Simulation summary

According to DD-PBE0 on HSE06 geometries, the gallium–gallium complex (Ga_Al–Ga_Al) in alpha-Al2O3 (R-3c, #167) (charge -1, spin 1/2, about C1 symmetry, nucleus: Al with 6 O at 1.80 to 1.99 Å, 3.72 Å from the atom with the most spin) (remark: this charge is never the stable one; the isotropic part lacks core polarization) has an isotropic component of the aluminum-27 hyperfine interaction of 11.8 MHz and a ²⁷Al dipolar hyperfine coupling b (A∥ = a_iso + 2b) of 0.57 MHz.
According to HSE06, the titanium–silicon complex (Ti_Al–Si_Al) in AlN (charge +1, spin 1/2, about C1 symmetry, nucleus: Al with 4 N at 1.88 to 1.90 Å, 3.02 Å from the atom with the most spin) (remark: the isotropic part lacks core polarization) has an isotropic component of the aluminum-27 hyperfine interaction of 14.8 MHz and a ²⁷Al dipolar hyperfine coupling b (A∥ = a_iso + 2b) of 0.75 MHz.